- sapphire (Al$_{2}$O$_{3}$), C$_{O}$–Mg$_{Al}$, charge 0, spin 1/2, about C1 symmetry, nucleus: Al with 5 O at 1.87 to 1.98 Å and 1 C at 1.94 Å, 1.94 Å from the atom with the most spin: PBEsol on HSE06 geometries (remark: the isotropic part lacks core polarization) isotropic hyperfine parameter a for ²⁷Al -33.7 MHz, b(²⁷Al) = (A$_{∥}$ − A$_{iso}$)/2 -0.39 MHz
- single W adatom on the Mo(110) surface alloy with 25 at.% Au in the outermost layer: r2SCAN+rVV10 (remark: this method missed its lab check on metal adatoms; the added element's arrangement is assumed; one such structure, met by chance) free-atom-referenced adsorption energy once the atom has entered or restructured the surface -8.579 eV